{"formula": "Ge1 In1 O7 Si1 Y1", "sg": "P1", "xc": "PBE", "mean nearest-neighbour (NN) distance of indium for a coordination number of 6 [Å]": 2.205}
{"formula": "ScInNb2S4Se4", "sg": "Cm", "xc": "PBE+D3(BJ)", "mean nearest-neighbour (NN) distance of indium for a coordination number of 6 [Å]": 2.685, "mean nearest-neighbour (NN) distance of scandium for a coordination number of 6 [Å]": 2.620}
{"formula": "Cu4InGaAl2O8", "sg": "P2/m", "xc": "PBE", "mean nearest-neighbour (NN) distance of indium for a coordination number of 6 [Å]": 2.152, "mean nearest-neighbour (NN) distance of gallium for a coordination number of 6 [Å]": 2.042}
{"formula": "ordered YSc₂In₀.₅Ga₀.₅N₄", "sg": "Pm", "xc": "PBEsol", "mean nearest-neighbour (NN) distance of indium for a coordination number of 6 [Å]": 2.295, "mean nearest-neighbour (NN) distance of gallium for a coordination number of 6 [Å]": 2.225}
{"formula": "Al3 In1 Mg3 O12 Sc2", "sg": "Cm", "xc": "r2SCAN", "mean nearest-neighbour (NN) distance of indium for a coordination number of 6 [Å]": 2.191, "mean nearest-neighbour (NN) distance of scandium for a coordination number of 6 [Å]": 2.139}
{"formula": "In3YN4", "sg": "P21/m", "xc": "r2SCAN", "mean nearest-neighbour (NN) distance of indium for a coordination number of 6 [Å]": 2.352}
{"formula": "Cu2 In1 O16 Sc1 W4", "sg": "C2", "xc": "PBEsol", "mean nearest-neighbour (NN) distance of indium for a coordination number of 6 [Å]": 2.155, "mean nearest-neighbour (NN) distance of scandium for a coordination number of 6 [Å]": 2.115}
{"formula": "Sc4In2GaAlN8", "sg": "Cm", "xc": "PBEsol", "mean nearest-neighbour (NN) distance of indium for a coordination number of 6 [Å]": 2.287, "mean nearest-neighbour (NN) distance of gallium for a coordination number of 6 [Å]": 2.170}
{"formula": "ordered ScIn₀.₅Ga₀.₅Al₂O₆", "sg": "P1", "xc": "PBEsol", "mean nearest-neighbour (NN) distance of indium for a coordination number of 6 [Å]": 2.164}
{"formula": "In2GeSiO7", "sg": "Cm", "xc": "PBEsol", "mean nearest-neighbour (NN) distance of indium for a coordination number of 6 [Å]": 2.176}
{"formula": "YSc4In2N7", "sg": "Cm", "xc": "PBEsol", "mean nearest-neighbour (NN) distance of indium for a coordination number of 6 [Å]": 2.330}